DFT results

[HSE06 hybrid DFT] Te (space group P3_121): theoretical min. direct gap = 0.837 eV; vs experiment: band gap 0.33 eV (hexagonal)
[HISS+SOC] Cs3Rb5Se4 (space group Pm): theoretical min. direct gap = 2.859 eV, reciprocal of the direction-averaged inverse hole effective mass = 2.189 m_e